DFT results

| crystal | symmetry | case | theory | result |
|---|---|---|---|---|
| Sc8Al3InSe4 | R-3m | - | r2SCAN meta-GGA | density 4.206 g/cm³; mean distance to the nearest neighbour 2.753 Å; lattice constant a 7.307 Å; lattice constant c 22.32 Å; mean distance from In to its 6 nearest neighbours 2.943 Å; mean distance from Al to its 6 nearest neighbours 2.910 Å |
| Al2GeSiO7 | Cc | - | HSE06 hybrid DFT | lattice constant a 7.075 Å; lattice constant b 7.694 Å; lattice constant c 9.553 Å |
| ScAg3Zn2(10-10) slab | P63/mmc, No. 194 | 11.6 Å thick film | r2SCAN+D3(BJ)-ATM | work function 4.3 eV |
| ordered Cs0.5Li0.5I(100) slab | P4/nmm, No. 129 | 11.0 Å thick film | rev-vdW-DF2 | ionization energy 5.6 eV |
| ScTlGeCl6(11-20) slab | P312, No. 149 | 10.0 Å thick film | r2SCAN meta-GGA | electron affinity 3.6 eV |
| ordered Rb0.5K0.5AgTe(11-20) slab | P-3m1, No. 164 | 7.1 Å thick film | HSE12s | calculated band gap 2.2 eV |
| Au4InSnSb2(100) slab | I4/mmm, No. 139 | 5.6 Å thick film | MS-B86bl | work function 4.3 eV |
| BaAgZn2 | R-3m, No. 166 | - | HISS+SOC | density of states within about 0.2 eV of the Fermi level 0.496 states/eV per atom; mean Fermi velocity 6.415 10⁵ m/s |